DFT results

HfC [Fm-3m], dissolved Mg, rich limits set by the pure elements or spontaneous vacancies, ignoring other compounds by optB86b-vdW on r2SCAN geometries (remark: the same calculation in r2SCAN missed its lab check; this route is in doubt) → equilibrium activation energy of diffusion by Hf vacancies, from its most stable site (Hf-rich) 11.73 eV, equilibrium activation energy of diffusion by Hf vacancies, from its most stable site (C-rich) 10.31 eV
HfB2 [P6/mmm], Pt in solid solution, chemical potentials bounded by the elemental phases or spontaneous vacancy formation, competing compounds not considered by optB86b-vdW on r2SCAN geometries (remark: the same calculation in r2SCAN missed its lab check; may not be converged with the cell's size; this route is in doubt) → equilibrium activation energy of diffusion by Hf vacancies, from its most stable site (Hf-rich) 12.25 eV, equilibrium activation energy of diffusion by Hf vacancies, from its most stable site (B-rich) 5.94 eV